Simulation summary

Q: What does SevenNet-0 (machine-learned potential) give for CaCu2Al (space group R3m)?
A: The GH is 23.05 GPa, the VRH-averaged elastic modulus E is 60.75 GPa, the second-order elastic constant C11 is 106.9 GPa, the second-order elastic constant C12 is 48.89 GPa, the second-order elastic constant C13 is 26.70 GPa and the second-order elastic constant C33 is 88.87 GPa.

Task: estimate the PET-OMAD-S (machine-learned potential) result for Ga5SbAs2Se3 (space group Pmm2).
Answer: GH 23.25 GPa, VRH-averaged elastic modulus E 58.67 GPa, maximum zone-centre phonon frequency ω_max of the modelled cell 268.3 cm⁻¹, mixing energy relative to Ga5As3Se3 and Ga5Sb3Se3 in the Pmm2 structure 6.325 meV per atom, ν (Hill average) 0.262 and longitudinal acoustic velocity (polycrystalline average) 3.720 km s⁻¹

Task: estimate the PBEsol result for Mg4ScZn5 (space group P4/mmm).
Answer: GH 30.92 GPa, VRH-averaged elastic modulus E 79.20 GPa, second-order elastic constant C11 79.38 GPa, second-order elastic constant C12 46.49 GPa, second-order elastic constant C13 53.15 GPa and second-order elastic constant C33 77.95 GPa

Q: What does PBEsol give for SrCa2PSb (space group P4mm)?
A: The GH is 17.28 GPa, the VRH-averaged elastic modulus E is 43.46 GPa, the second-order elastic constant C11 is 81.97 GPa, the second-order elastic constant C12 is 10.09 GPa, the second-order elastic constant C13 is 15.73 GPa and the second-order elastic constant C33 is 36.79 GPa.

Q: What does r2SCAN give for rhombohedral CsRbScAgF6 (space group R3)?
A: The GH is 15.40 GPa, the VRH-averaged elastic modulus E is 41.97 GPa, the maximum zone-centre phonon frequency ω_max of the modelled cell is 521.2 cm⁻¹, the ν (Hill average) is 0.363, the longitudinal acoustic velocity (polycrystalline average) is 3.960 km s⁻¹ and the transverse acoustic velocity vT in polycrystalline form is 1.836 km s⁻¹.

Q: What does PET-OMAD-S+D3(BJ) (machine-learned potential) give for orthorhombic Al2SSe2 (space group Imm2)?
A: The GH is 22.75 GPa, the VRH-averaged elastic modulus E is 57.10 GPa, the ν (Hill average) is 0.255, the longitudinal acoustic velocity (polycrystalline average) is 4.363 km s⁻¹, the transverse acoustic velocity vT in polycrystalline form is 2.502 km s⁻¹ and the elastic Debye temperature θD is 294.0 K.

Q: What does PET-OMat-S (machine-learned potential) give for orthorhombic scandium indium nitride (ScIn2N3) (space group Immm)?
A: The GH is 95.37 GPa, the VRH-averaged elastic modulus E is 240.7 GPa, the ν (Hill average) is 0.262, the longitudinal acoustic velocity (polycrystalline average) is 6.511 km s⁻¹, the transverse acoustic velocity vT in polycrystalline form is 3.698 km s⁻¹ and the elastic Debye temperature θD is 526.5 K.

Task: estimate the PET-OMat-S (machine-learned potential) result for trigonal niobium tungsten aluminum nitride (NbW2AlN4) (space group P3m1) (remark: doubtful: the cell is unstable against strain in DFT).
Answer: GH 34.36 GPa, VRH-averaged elastic modulus E 98.32 GPa, second-order elastic constant C11 285.2 GPa, second-order elastic constant C12 187.4 GPa, second-order elastic constant C13 185.2 GPa and second-order elastic constant C33 512.5 GPa

Task: estimate the optPBE-vdW result for monoclinic magnesium zinc cadmium oxide (Mg4ZnCdO6) (space group Pm).
Answer: GH 86.14 GPa, VRH-averaged elastic modulus E 216.6 GPa, maximum zone-centre phonon frequency ω_max of the modelled cell 584.8 cm⁻¹, ν (Hill average) 0.257, longitudinal acoustic velocity (polycrystalline average) 7.325 km s⁻¹ and transverse acoustic velocity vT in polycrystalline form 4.189 km s⁻¹

Task: estimate the PET-OMat-S (machine-learned potential) result for Hf2ZrNi (space group Pnma).
Answer: GH 32.03 GPa, VRH-averaged elastic modulus E 87.30 GPa, ν (Hill average) 0.363, longitudinal acoustic velocity (polycrystalline average) 3.729 km s⁻¹, transverse acoustic velocity vT in polycrystalline form 1.731 km s⁻¹ and elastic Debye temperature θD 215.0 K

Q: What does r2SCAN give for rhombohedral ordered Mg0.75Hg0.25Te0.25Se0.75 (space group R3m)?
A: The GH is 15.78 GPa, the VRH-averaged elastic modulus E is 42.51 GPa, the mixing energy relative to Mg3HgTe4 and Mg3HgSe4 in the P-43m structure is 13.16 meV per atom, the ν (Hill average) is 0.347, the longitudinal acoustic velocity (polycrystalline average) is 3.819 km s⁻¹ and the transverse acoustic velocity vT in polycrystalline form is 1.848 km s⁻¹.

Q: What does Stillinger-Weber (force field) give for Hg3CdTe4 (space group Pc)?
A: The GH is 15.70 GPa, the VRH-averaged elastic modulus E is 41.92 GPa, the maximum zone-centre phonon frequency ω_max of the modelled cell is 191.8 cm⁻¹, the ν (Hill average) is 0.335, the longitudinal acoustic velocity (polycrystalline average) is 2.900 km s⁻¹ and the transverse acoustic velocity vT in polycrystalline form is 1.444 km s⁻¹.

Task: estimate the PET-MAD-S 1.6 (machine-learned potential) result for monoclinic Pt-Cu-Ga compound Pt4CuGa (space group C2/m).
Answer: GH 65.71 GPa, VRH-averaged elastic modulus E 177.6 GPa, ν (Hill average) 0.352, longitudinal acoustic velocity (polycrystalline average) 4.050 km s⁻¹, transverse acoustic velocity vT in polycrystalline form 1.938 km s⁻¹ and elastic Debye temperature θD 266.4 K

Task: estimate the SevenNet-l3i5 (machine-learned potential) result for monoclinic ordered RbInSe0.5S1.5 (space group Pm).
Answer: GH 16.97 GPa, VRH-averaged elastic modulus E 44.21 GPa, maximum zone-centre phonon frequency ω_max of the modelled cell 250.4 cm⁻¹, mixing energy relative to RbInS2 and RbInSe2 in the R-3m structure 7.338 meV per atom, ν (Hill average) 0.303 and longitudinal acoustic velocity (polycrystalline average) 3.676 km s⁻¹

Q: What does PET-MAD-S 1.6 (machine-learned potential) give for tetragonal Sc-Ru-Pd compound Sc2RuPd (space group P4/mmm)?
A: The GH is 58.92 GPa, the VRH-averaged elastic modulus E is 150.3 GPa, the second-order elastic constant C11 is 217.0 GPa, the second-order elastic constant C12 is 49.98 GPa, the second-order elastic constant C13 is 68.47 GPa and the second-order elastic constant C33 is 194.4 GPa.

Task: estimate the PET-OMat-S (machine-learned potential) result for monoclinic Fe-Co-Pt compound Fe3Co2Pt4 (space group C2/m).
Answer: GH 128.2 GPa, VRH-averaged elastic modulus E 322.5 GPa, ν (Hill average) 0.258, longitudinal acoustic velocity (polycrystalline average) 5.050 km s⁻¹, transverse acoustic velocity vT in polycrystalline form 2.884 km s⁻¹ and elastic Debye temperature θD 408.3 K

Task: estimate the PET-OMat-S (machine-learned potential) result for trigonal Pt-Ni-Al compound Pt3NiAl5 (space group P3m1).
Answer: GH 20.05 GPa, VRH-averaged elastic modulus E 57.17 GPa, second-order elastic constant C11 155.4 GPa, second-order elastic constant C12 109.8 GPa, second-order elastic constant C13 114.8 GPa and second-order elastic constant C33 170.4 GPa

Task: estimate the PET-OMat-S (machine-learned potential) result for monoclinic Ba8Zn4N4SbAs2P (space group Cm).
Answer: GH 22.81 GPa, VRH-averaged elastic modulus E 57.66 GPa, maximum zone-centre phonon frequency ω_max of the modelled cell 530.7 cm⁻¹, mixing energy relative to Ba4Zn2N2AsP and Ba4Zn2N2SbAs in the Pm structure -0.416 meV per atom, ν (Hill average) 0.264 and longitudinal acoustic velocity (polycrystalline average) 3.696 km s⁻¹

Q: What does rVV10 give for monoclinic NbI3Br (space group C2/m)?
A: The GH is 9.52 GPa, the VRH-averaged elastic modulus E is 24.64 GPa, the maximum zone-centre phonon frequency ω_max of the modelled cell is 250.9 cm⁻¹ and the ν (Hill average) is 0.294.

Task: estimate the EAM (force field) result for monoclinic Ag-Au-Cu compound Ag4Au5Cu (space group P2/m).
Answer: GH 35.43 GPa, VRH-averaged elastic modulus E 98.12 GPa, maximum zone-centre phonon frequency ω_max of the modelled cell 169.5 cm⁻¹, ν (Hill average) 0.385, longitudinal acoustic velocity (polycrystalline average) 3.545 km s⁻¹ and transverse acoustic velocity vT in polycrystalline form 1.534 km s⁻¹

Task: estimate the PBEsol result for In2Al2PSb2As (space group Cmm2).
Answer: GH 28.43 GPa, VRH-averaged elastic modulus E 73.17 GPa, maximum zone-centre phonon frequency ω_max of the modelled cell 354.8 cm⁻¹, mixing energy relative to In2Al2PAs3 and In2Al2PSb3 in the Cmm2 structure 16.07 meV per atom, ν (Hill average) 0.287 and empirically predicted hardness HV 4.293 GPa

Task: estimate the EAM (force field) result for Fe4Pt2Pd2Ni (space group C2/m) (remark: doubtful: it relaxed to a cell whose proportions differ from the given one's by over 8%).
Answer: GH 46.10 GPa, VRH-averaged elastic modulus E 127.5 GPa, ν (Hill average) 0.383, longitudinal acoustic velocity (polycrystalline average) 4.336 km s⁻¹, transverse acoustic velocity vT in polycrystalline form 1.891 km s⁻¹ and elastic Debye temperature θD 272.7 K

Task: estimate the SevenNet-0 (machine-learned potential) result for cubic ordered Cr6Al0.5Ga0.5Ge (space group Fm-3).
Answer: GH 49.45 GPa, VRH-averaged elastic modulus E 138.0 GPa, maximum zone-centre phonon frequency ω_max of the modelled cell 372.5 cm⁻¹, mixing energy relative to Cr6GaGe and Cr6AlGe in the Pm-3 structure -2.149 meV per atom, ν (Hill average) 0.396 and longitudinal acoustic velocity (polycrystalline average) 6.212 km s⁻¹

Task: estimate the MEAM (force field) result for rhombohedral Co-Cu compound Co4Cu3 (space group R-3m).
Answer: GH 65.78 GPa, VRH-averaged elastic modulus E 176.3 GPa, second-order elastic constant C11 294.5 GPa, second-order elastic constant C12 140.2 GPa, second-order elastic constant C13 127.4 GPa and second-order elastic constant C33 276.4 GPa

Task: estimate the PET-MAD-S 1.6 (machine-learned potential) result for orthorhombic GaAlNAs (space group Pmn2_1).
Answer: GH 65.30 GPa, VRH-averaged elastic modulus E 165.0 GPa, ν (Hill average) 0.263, empirically predicted hardness HV 9.861 GPa, longitudinal acoustic velocity (polycrystalline average) 6.397 km s⁻¹ and transverse acoustic velocity vT in polycrystalline form 3.627 km s⁻¹

Task: estimate the MACE-MPA-0 (machine-learned potential) result for orthorhombic Pt-Pd compound Pt4Pd3 (space group Immm).
Answer: GH 56.97 GPa, VRH-averaged elastic modulus E 156.6 GPa, ν (Hill average) 0.374, longitudinal acoustic velocity (polycrystalline average) 4.101 km s⁻¹, transverse acoustic velocity vT in polycrystalline form 1.841 km s⁻¹ and elastic Debye temperature θD 247.8 K

Task: estimate the PET-MAD-S 1.6 (machine-learned potential) result for rhombohedral Ti-Mo compound Ti2Mo5 (space group R-3m).
Answer: GH 72.82 GPa, VRH-averaged elastic modulus E 191.7 GPa, second-order elastic constant C11 263.7 GPa, second-order elastic constant C12 121.5 GPa, second-order elastic constant C13 133.9 GPa and second-order elastic constant C33 260.8 GPa

Task: estimate the EAM (force field) result for monoclinic Co-Ni-Pt-Cu compound Co2Ni3PtCu8 (space group C2).
Answer: GH 65.23 GPa, VRH-averaged elastic modulus E 171.4 GPa, maximum zone-centre phonon frequency ω_max of the modelled cell 299.8 cm⁻¹, mixing energy relative to CoPt2Cu4 and CoNi2Cu4 in the Immm structure 0.565 meV per atom, ν (Hill average) 0.314 and longitudinal acoustic velocity (polycrystalline average) 4.827 km s⁻¹

Q: What does PBEsol give for trigonal indium cadmium titanium chloride (InCdTiCl6) (space group P312)?
A: The GH is 6.96 GPa, the VRH-averaged elastic modulus E is 18.61 GPa, the second-order elastic constant C11 is 41.57 GPa, the second-order elastic constant C12 is 24.34 GPa, the second-order elastic constant C13 is 13.68 GPa and the second-order elastic constant C33 is 15.85 GPa.

Task: estimate the SevenNet-0 (machine-learned potential) result for rhombohedral cesium rubidium copper antimonide (Cs4RbCuSb2) (space group R-3m).
Answer: GH 6.86 GPa, VRH-averaged elastic modulus E 17.60 GPa, second-order elastic constant C11 21.90 GPa, second-order elastic constant C12 8.90 GPa, second-order elastic constant C13 8.51 GPa and second-order elastic constant C33 26.40 GPa

Q: What does PET-OMat-S (machine-learned potential) give for tetragonal lanthanum niobium manganese germanide (LaNbMnGe2) (space group I-4m2)?
A: The GH is 39.79 GPa, the VRH-averaged elastic modulus E is 103.2 GPa, the second-order elastic constant C11 is 113.2 GPa, the second-order elastic constant C12 is 79.89 GPa, the second-order elastic constant C13 is 61.67 GPa and the second-order elastic constant C33 is 131.1 GPa.

Q: What does SevenNet-l3i5 (machine-learned potential) give for trigonal Pt-Pd-Cu compound Pt4PdCu7 (space group P-3m1)?
A: The GH is 59.81 GPa, the VRH-averaged elastic modulus E is 162.0 GPa, the second-order elastic constant C11 is 302.5 GPa, the second-order elastic constant C12 is 154.1 GPa, the second-order elastic constant C13 is 120.8 GPa and the second-order elastic constant C33 is 276.6 GPa.